[r2SCAN+rVV10] Cu (111), bare, reaction [C4H9S]* + Hf(NMe2)4 → NMe2* + [C4H9S]Hf(NMe2)3* (Hf(NMe2)4 = tetrakis(dimethylamido)hafnium) at a full inhibitor layer of diethyl sulfide (bound by Et2S → C4H9S* + ½ H2; 2.7 per nm²), less one molecule per cell,, 1.48 nm² surface unit cell: reacting Hf-S distance at the transition state = 2.73 angstrom, reacting Hf-N distance at the transition state = 3.34 angstrom, reacting N-Cu distance at the transition state = 1.99 angstrom